Computed values

## hexagonal Mg2Ni in P6222, r2SCAN structure
HSE results
ρ₀λ product along a (constant mean free path approximation): 15.9 ×10⁻¹⁶ Ω m²
ρ₀λ product along c (constant mean free path approximation): 11.0 ×10⁻¹⁶ Ω m²
ρλ product (constant mean free path, from the direction-averaged conductivity): 13.8 ×10⁻¹⁶ Ω m²

## Pd3As in I-4, r2SCAN structure
LAK results
ρ₀λ product along a (constant mean free path approximation): 32.1 ×10⁻¹⁶ Ω m²
ρ₀λ product along c (constant mean free path approximation): 16.1 ×10⁻¹⁶ Ω m²
ρλ product (constant mean free path, from the direction-averaged conductivity): 24.1 ×10⁻¹⁶ Ω m²

## SnPtCa in Pnma, No. 62, r2SCAN structure, axes b < a < c
LAK results
ρ₀λ product along a (constant mean free path approximation): 32.3 ×10⁻¹⁶ Ω m²
product of bulk resistivity and electron mean free path for current along b, with constant mean free path: 16.5 ×10⁻¹⁶ Ω m²
ρ₀λ product along c (constant mean free path approximation): 17.7 ×10⁻¹⁶ Ω m²
ρλ product (constant mean free path, from the direction-averaged conductivity): 20.2 ×10⁻¹⁶ Ω m²

## Zr$_5$Sb$_3$S in P6$_3$/mcm, No. 193, r2SCAN structure
HSE results
ρ₀λ product along a (constant mean free path approximation): 35.5 ×10⁻¹⁶ Ω m²
ρ₀λ product along c (constant mean free path approximation): 16.1 ×10⁻¹⁶ Ω m²
ρλ product (constant mean free path, from the direction-averaged conductivity): 25.3 ×10⁻¹⁶ Ω m²

## InTi$_2$N in P6$_3$/mmc, No. 194, r2SCAN structure
LAK results
ρ₀λ product along a (constant mean free path approximation): 16.6 ×10⁻¹⁶ Ω m²
ρ₀λ product along c (constant mean free path approximation): 14.1 ×10⁻¹⁶ Ω m²
ρλ product (constant mean free path, from the direction-averaged conductivity): 15.7 ×10⁻¹⁶ Ω m²

## LaOs2Si2 in I4/mmm, r2SCAN structure
r²SCAN results
ρ₀λ product along a (constant mean free path approximation): 22.9 ×10⁻¹⁶ Ω m²
ρ₀λ product along c (constant mean free path approximation): 10.0 ×10⁻¹⁶ Ω m²
ρλ product (constant mean free path, from the direction-averaged conductivity): 16.1 ×10⁻¹⁶ Ω m²

## YIr2Si2 in I4/mmm, r2SCAN structure
GGA-PBEsol results
ρ₀λ product along a (constant mean free path approximation): 20.5 ×10⁻¹⁶ Ω m²
ρ₀λ product along c (constant mean free path approximation): 11.7 ×10⁻¹⁶ Ω m²
ρλ product (constant mean free path, from the direction-averaged conductivity): 16.4 ×10⁻¹⁶ Ω m²

## L10 AuCu in P4/mmm, No. 123
GGA-PBEsol results
remark: not checked against measurements; the lattice has imaginary phonons at 295 K in one or more functionals
ρ₀λ product along a (constant mean free path approximation): 8.05 ×10⁻¹⁶ Ω m²
ρ₀λ product along c (constant mean free path approximation): 8.68 ×10⁻¹⁶ Ω m²
directionally averaged resistivity–mean free path product, constant-λ approximation: 8.25 ×10⁻¹⁶ Ω m²

## D022 TaNi3 in I4/mmm
LAK results
remark: not checked against measurements
ρ₀λ product along a (constant mean free path approximation): 13.7 ×10⁻¹⁶ Ω m²
ρ₀λ product along c (constant mean free path approximation): 13.3 ×10⁻¹⁶ Ω m²
directionally averaged resistivity–mean free path product, constant-λ approximation: 13.6 ×10⁻¹⁶ Ω m²

## NiZrP$_2$ in P4/nmm, No. 129, r2SCAN structure
HSE results
ρ₀λ product along a (constant mean free path approximation): 14.1 ×10⁻¹⁶ Ω m²
ρ₀λ product along c (constant mean free path approximation): 49.9 ×10⁻¹⁶ Ω m²
ρλ product (constant mean free path, from the direction-averaged conductivity): 18.6 ×10⁻¹⁶ Ω m²

## PbPt in P6$_3$/mmc, No. 194
LAK results
remark: not checked against measurements
ρ₀λ product along a (constant mean free path approximation): 8.83 ×10⁻¹⁶ Ω m²
ρ₀λ product along c (constant mean free path approximation): 15.3 ×10⁻¹⁶ Ω m²
directionally averaged resistivity–mean free path product, constant-λ approximation: 10.3 ×10⁻¹⁶ Ω m²

## B2 rhodium aluminide
LAK results
remark: not checked against measurements
ρ₀λ product (constant mean free path approximation): 18.0 ×10⁻¹⁶ Ω m²